DFT results

| Compound | Method | E_rel (referenced to the quartz form) [kJ/mol per T] |
|---|---|---|
| AlPO4 with the ATS framework at 290 K and 8 bar | PBE-D3(BJ) | 10.2 |
| microporous SiO2 (IZA code ATO) at 203 K under a pressure of 6 bar | PBE-D3(BJ) | 8.5 |